Calculated properties

IrPtCu$_{2}$Al$_{8}$ (C222), Al-site Si (next to 11 Al, 2 Cu and 2 Ir), 1 in every 24 substituted by PBEsol -> density of states N(E) averaged over approximately E$_{F}$ ± 0.4 eV 0.390 states/eV per atom
Si$_{6}$SnC$_{5}$ (P31m) by GLLB-SC -> computed band gap E$_{g}$ 1.25 eV
CdIrO$_{3}$ (Cmcm) by LDA (remark: doubtful: it includes the strain energy of another functional's geometry) -> enthalpy of formation -1.04 eV atom⁻¹
PtNi$_{6}$ (C2/m) by MEAM (force field) -> G$_{Hill}$ 79.55 GPa, Young's modulus (Voigt–Reuss–Hill average) 210.4 GPa, VRH Poisson's ratio 0.323, isotropic aggregate V$_{P}$ 5.210 km/s, polycrystalline shear wave velocity 2.666 km/s, θ$_{D}$ from the mean sound velocity 392.8 K
PVO4 (I-4), (100) surface, 5.2 Å film by PBE -> mean nearest-neighbour (NN) spacing 1.612 Å, distance between the top and bottom atomic planes of the slab 2.807 Å, shortest interatomic contact 1.549 Å
NbWMo (P3m1), Mo-site Ag, 25% Ag substitution by r²SCAN -> a 4.531 Å, c 2.787 Å, mean dopant-site bond length (CN = 8) 2.815 Å, volume change per atom 0.922 %
ordered Cd$_{0.25}$Zn$_{0.75}$O (R3m), Zn-site Al (site 2 of 3), 1 in every 12 substituted by PBE+D3(BJ) -> ΔE$_{sub}$ -2.90 eV
ScPb2TaO6 (Amm2), neutral O vacancy (next to 1 Ta), 30-atom cell by PBEsol -> computed widest band gap in the vicinity of the Fermi level 1.449 eV, computed occupied-unoccupied gap 0.400 eV